Computed values

With RPA@r²SCAN, we obtain for O1-NiO2 (space group P-3m1, no. 164) (started as C2/m) a ΔH_f of -0.72 eV per atom. With rev-vdW-DF2, we obtain for CIAs (space group Pmmn, no. 59) a ΔH_f of 1.06 eV per atom. With HSE06, we obtain for kesterite Cu2CdGeSe4 (space group I-4, no. 82) a ΔH_f of -0.46 eV per atom. Calculations on lead tin zinc selenide (PbSnZnSe3) (space group I4mm, no. 107) with LDA (remark: doubtful: it includes the strain energy of another functional's geometry) yield a ΔH_f of -0.36 eV per atom.